With DFT-PBEsol, we obtain for the orthorhombic PtNiGe2(010) surface in Pmc2_1 (17.9-Å-thick slab) a work function of 4.80 eV.

Calculations on trigonal Li2BaMgP2O8 in P-3 with DFT-PBEsol yield a volume of 11.1 Å³ per atom.

Measurements on PdCu3 (Fm-3m) find a band gap of 0 eV (a metal, no gap). With DFT-PBE, we obtain for L12 PdCu3 in Pm-3m a calculated band gap of 0.00 eV.

Calculations on the tetragonal Ba2SnPbO6(100) surface in I4/m (11.8-Å-thick slab) with PBE0@PBE (remark: doubtful: differences from other cells or methods may come from unequal k-meshes, smearings or other settings) yield a calculated smallest direct gap of 2.213 eV.

Calculations on a nitrogen atom occupying a carbon lattice site (NC) (site 5 of 5) in trigonal Sn6C5Ge in P3m1 (1 of 15 replaced) with DFT (LDA) (remark: doubtful: it includes the strain energy of another functional's geometry) yield a substitution energy of -0.97 eV.

With PET-OMAD-S (machine-learned potential), we obtain for cubic La4P3N in Pm-3m (remark: doubtful: the cell and its end members may not have kept one structure) an energy of mixing from LaN and LaP in the Fm-3m structure of 126.5 meV/atom.

Calculations on the (11-20) surface of InGaN2 in P3m1 (5.0 Å film) with DFT-PBEsol yield a surface energy of 1.51 J/m².

With rSCAN, we obtain for a 2D slab of trigonal TaPbPCl in P3m1 (2-layer) (remark: doubtful) a work function of 3.93 eV.

Calculations on a neutral arsenic antisite on the gallium site (AsGa) in cubic Ga4As3N in P-43m (32-atom supercell, elemental reference states) with DFT-PBE yield a formation energy of 0.94 eV.

Calculations on tetragonal MoH in P4_2/mmc with DFT-r2SCAN yield a density of states within about 0.4 eV of the Fermi level of 0.523 states/eV per atom.

Calculations on Ag substituting for Cd (3-fold site) in KCd4P3 in R-3m (under -3% of biaxial strain in the (0001) plane, 25% Ag) with rSCAN (remark: doubtful) yield a net spin moment of the cell of 0.285 μB and a largest spin moment on one atom of 0.083 μB.

Calculations on a 2D slab of tetragonal ordered CuS0.5Te0.5 in P4mm (4-layer) with DFT-r2SCAN yield a density of states within about 0.2 eV of the Fermi level of 0.594 states/eV per atom.

With PBE+D3(BJ), we obtain for a 2D slab of monoclinic TiSnS4 in C2/m (thickness 1 layer) an electron affinity of 6.28 eV.

Calculations on Bi3SbTe6 in Pm with r2SCAN+rVV10 yield a volume of 34.5 Å³ per atom.

Calculations on a neutral silicon vacancy (VSi) (next to 1 Mo, 5 Si and 4 W) in orthorhombic W2MoSi6 in Fmmm (27-atom supercell, elemental reference states) with DFT-PBEsol (remark: doubtful: it includes the strain energy of another functional's geometry) yield a formation energy of 3.20 eV.

With LDA (VWN), we obtain for a 2D slab of hexagonal ReSTe in P6_3mc (thickness 1 layer) a density of states within about 0.2 eV of the Fermi level of 0.730 states/eV per atom.